Computed values

1. SiHCl3* on Si-terminated TaSi2(10-12) precovered by CH3* at 7.9 nm⁻², 1.53 nm² surface supercell: rev-vdW-DF2 (remark: the surface itself rearranges; the layer has a lower arrangement that the search missed) longest Cl–Si bond in the adsorbed species 2.05 Å, Si-H bond length of the adsorbed species 1.48 Å
2. SiCl4 adsorbed on Si-terminated C54-TiSi2(111) precovered with 3.3 (Cp) per nm², 1.82 nm² cell: rev-vdW-DF2 longest Cl–Si bond in the adsorbed species 2.04 Å